low-cristobalite SiO2(101) (single-silanol coverage: 4.9 nm⁻²), band of the umbrella of CH3 bonded to C (mixed with the wag of CH2 bonded to C and N; 2 modes per cell) at the reacting site after the step O-H* + SiMe3(NEt2) → O-SiMe2(NEt2)* + CH4, simulation cell of 1.6 nm² / r2SCAN+rVV10 (remark: such values missed their lab check in r2SCAN+rVV10; the product may have lower forms) / harmonic vibrational frequency (intensity-weighted average) 1395 1/cm